Calculated properties

hydroxylated m-HfO2(-111) with terminal and bridging OH coverages of 2.3 and 2.3 nm⁻², surface Hf atom (bonded to 6 O, and to Cl of the adsorbate; 1.6 Å below the adsorbate-free surface's top heavy atom; one of 2 alike) beside the adsorbed product of the step O-H* + SiCl4 → O-SiCl3* + HCl, coverage = 0.76/nm2 / r²SCAN ΔSCF on r²SCAN+rVV10 geometries (remark: its lab check passed, but had no case like this; the product may have lower forms; less sure for a transition metal in a compound) / core-level Hf 4f7/2 binding-energy shift (relative to the substrate's own line) 0.25 eV / initial-state part of the Hf 4f7/2 shift (relative to the substrate's own line) 0.16 eV / final-state (screening) part of the Hf 4f7/2 shift (relative to the substrate's own line) 0.09 eV